Computed values

## Al3Co4Ti (I4/mmm)
LDA results
DOS within ~0.2 eV of E_F: 0.824 states/eV per atom
highest spin moment of any atom: 0.000 μ_B

## CoHfP (P-62m)
HSE06 results
DOS within ~0.2 eV of E_F: 0.345 states/eV per atom